Computed values

r²SCAN+rVV10 run on CuHg2InSe4 (Cm) finished: formation energy from the elements = -0.4 eV atom⁻¹
r2SCAN run on indium monochloride (InCl) (Fm-3m) finished: formation energy from the elements = -0.9 eV atom⁻¹ [expt.: InCl (P213): formation enthalpy = -44.5 kcal/mol, or -0.965 eV/atom (298 K)]